Computed values

* Zr4Mo3 (space group P6/mmm): DFT (r2SCAN) plasma energy ħω_p 4.17 eV, RMS Fermi velocity 3.69 ×10⁵ m/s, product of electrical resistivity ρ and carrier mean free path λ 11.4 ×10⁻¹⁶ Ω m², smallest principal plasma frequency 3.64 eV, highest plasma frequency ω_p in any direction 4.41 eV, ρλ product along the best axis 10.9 ×10⁻¹⁶ Ω m²
* orthorhombic Ta7Mo (space group Pmmm, #47): DFT (r2SCAN) plasma energy ħω_p 6.48 eV, RMS Fermi velocity 5.28 ×10⁵ m/s, product of electrical resistivity ρ and carrier mean free path λ 6.61 ×10⁻¹⁶ Ω m², smallest principal plasma frequency 5.19 eV, highest plasma frequency ω_p in any direction 7.98 eV, ρλ product along the best axis 4.32 ×10⁻¹⁶ Ω m²
* tetragonal Ca3Y5 (space group P4/mmm, #123): DFT (r2SCAN) plasma energy ħω_p 1.39 eV, RMS Fermi velocity 2.32 ×10⁵ m/s, product of electrical resistivity ρ and carrier mean free path λ 63.2 ×10⁻¹⁶ Ω m², smallest principal plasma frequency 0.35 eV, highest plasma frequency ω_p in any direction 1.69 eV, ρλ product along the best axis 43.6 ×10⁻¹⁶ Ω m²
* RhPtAs (space group F-43m): DFT (r2SCAN) plasma energy ħω_p 4.33 eV, RMS Fermi velocity 3.63 ×10⁵ m/s, product of electrical resistivity ρ and carrier mean free path λ 13.8 ×10⁻¹⁶ Ω m²
* cubic WCr4Ir (space group F-43m, #216): DFT (r2SCAN) plasma energy ħω_p 3.70 eV, RMS Fermi velocity 2.56 ×10⁵ m/s, product of electrical resistivity ρ and carrier mean free path λ 10.2 ×10⁻¹⁶ Ω m²
* orthorhombic Sc2IrPtIn4 (space group Amm2, #38): DFT (r2SCAN) plasma energy ħω_p 3.77 eV, RMS Fermi velocity 5.05 ×10⁵ m/s, product of electrical resistivity ρ and carrier mean free path λ 18.4 ×10⁻¹⁶ Ω m², smallest principal plasma frequency 3.32 eV, highest plasma frequency ω_p in any direction 4.15 eV, ρλ product along the best axis 16.2 ×10⁻¹⁶ Ω m²
* monoclinic SrV7O12 (space group C2/m, #12): r2SCAN+U plasma energy ħω_p 0.78 eV, RMS Fermi velocity 1.23 ×10⁵ m/s, product of electrical resistivity ρ and carrier mean free path λ 111 ×10⁻¹⁶ Ω m², smallest principal plasma frequency 0.38 eV, highest plasma frequency ω_p in any direction 1.12 eV, ρλ product along the best axis 60.9 ×10⁻¹⁶ Ω m²
* CaCu2In3 (space group Cmcm): DFT (r2SCAN) plasma energy ħω_p 2.91 eV, RMS Fermi velocity 5.71 ×10⁵ m/s, product of electrical resistivity ρ and carrier mean free path λ 35.5 ×10⁻¹⁶ Ω m², smallest principal plasma frequency 2.40 eV, highest plasma frequency ω_p in any direction 3.25 eV, ρλ product along the best axis 31.5 ×10⁻¹⁶ Ω m²